Within HSE06, a Cr atom occupying a Zr lattice site in monoclinic ZrO2 (net spin 0 μB at charge +2 and 1 μB at charge +1) (remark: the same atoms are lower as another defect; the spin is unsure; a lower electronic state was found; the host also self-traps holes; such energies were too low in their lab check) is found to have a vertical photoionisation energy for hole release from charge state +2 of 1.72 eV. Within r²SCAN, Ta on Hf's site in HfO2 [Pca21] (net spin 0 μB at charge -3 and 1 μB at charge -4) (remark: such energies were too low in their lab check) is found to have an optical ionization energy (vertical) for electron detrapping from charge -4 of 1.42 eV and a vertical transition energy for radiative hole capture, initial charge state -4 of 3.52 eV.